Computed values

| formula | case | theory | remark | result |
|---|---|---|---|---|
| 8-formula-unit SrHfO3 perovskite supercell with 1 Na substituted for Sr and 1 F for O | Pm-symmetry configuration, lowest in energy of those found, stress σ = 0 | r²SCAN+rVV10 | not checked against measurements | average bond length dav of Sr 2.676 Å; min. Sr bond length 2.490 Å; effective coordination number (ECoN) of Sr 8.2; largest deviation of Sr from its ideal lattice site 0.22 Å; average bond length dav of Na 2.639 Å; min. Na bond length 2.453 Å |
| 8-formula-unit SrHfO3 perovskite supercell with 6 Sn substituted for Hf | single quasirandom supercell with P-1 symmetry at zero stress | r²SCAN+rVV10 | not checked against measurements | average bond length dav of Sr 2.683 Å; min. Sr bond length 2.509 Å; effective coordination number (ECoN) of Sr 8.4; largest deviation of Sr from its ideal lattice site 0.16 Å; average bond length dav of Sn 2.058 Å; min. Sn bond length 2.044 Å |
| perovskite SrZrO3 with 1 In and 1 Ta both substituting for Zr per 8 formula units | lowest-energy configuration in the search, zero-stress geometry, symmetry P-1 | r²SCAN+rVV10 | not checked against measurements | average bond length dav of Sr 2.672 Å; min. Sr bond length 2.476 Å; effective coordination number (ECoN) of Sr 7.9; largest deviation of Sr from its ideal lattice site 0.22 Å; average bond length dav of Zr 2.094 Å; min. Zr bond length 2.056 Å |
| perovskite SrTiO3 with 4 Ca for Sr and 4 Hf for Ti in 8 formula units | one quasi-random cell, stress-free, space group P1 | r²SCAN+rVV10 | not checked against measurements | average bond length dav of Sr 2.654 Å; min. Sr bond length 2.435 Å; effective coordination number (ECoN) of Sr 8.8; largest deviation of Sr from its ideal lattice site 0.19 Å; average bond length dav of Ca 2.519 Å; min. Ca bond length 2.314 Å |